Calculated properties

[GGA-PBEsol] SrLa2Te2F4 (I4/mmm): volume = 20.5 Å³/atom
[SevenNet-l3i5 (machine-learned potential)] silver indium ditelluride (Amm2): lowest optical phonon at the zone centre (negative if imaginary) = 15.73 cm⁻¹
[mBJ] BaCaMnO4 (I4mm), lattice parameters set to BaSrMnO4 values: net magnetic moment = 0.00 μB/atom
[HSE] MnFePt3Ni3 (C2/m): longitudinal speed of sound in a polycrystal = 4.359 km/s, transverse speed of sound in a polycrystal = 2.201 km/s, elastic Debye temperature = 307.7 K
[HSE] SmNiRuGe2 (I-4m2), at p = 4.5 GPa: density of states within about 0.2 eV of the Fermi level = 0.398 states/eV per atom, spin polarisation near the Fermi level = 38.47 %, largest spin moment on one atom = 5.773 μB
[SevenNet-0 (machine-learned potential)] hexasodium disilicate (P2/c): bulk modulus = 49 GPa
[GGA-PBEsol] RuCu2 (Cmcm): elastic Debye temperature = 357.5 K
[rVV10] C5H12Se4 (I-4) (remark: without LO-TO splitting): highest zone-center phonon frequency = 3040 cm-1
[rMGGAC] MgZn3STe3 (R3m): calculated smallest direct gap = 1.638 eV
[HSE06+D3(BJ)] TaTi2Se6 (C2/m), biaxially strained by -3.6% in the (001) plane: density of states within about 0.2 eV of the Fermi level = 0.306 states/eV per atom, energy relative to the unstrained cell = 16.29 meV/atom, mean in-plane stress, positive in tension = -3.241 GPa
[DFT-LDA] RhAl5 (P4/mmm): volume = 15.1 Å³/atom
[GGA-PBEsol] SrTaH7 (P2_1/m), at p = 6 GPa (remark: doubtful: two programs disagree under PBEsol): mean electron effective mass = 1.51 m_e